Computed values

We ran r2SCAN meta-GGA on a Zn atom (bonded to 4 O; to 3 O without the defect; 3.87 Å from the defect) at an O vacancy (charge +2; the missing O was bonded to 3 In; nearest metals In at 2.3 Å, In at 2.5 Å, In at 2.7 Å, Ga at 3.2 Å and Ga at 3.6 Å) in InGaZnO$_4$ in a low-density amorphous state at 4.75 g/cm³ (remark: not checked against measurements; a learned potential made the glass; without the cell's charged background, about 0.2 eV higher per unit of positive charge; with the core hole its sign may differ) and found that its initial-state Zn 1s binding-energy shift (relative to its element's mean in the defect-free film) is 0.78 eV and its initial-state Zn 1s binding-energy shift (relative to the same atom without the defect) is 0.50 eV.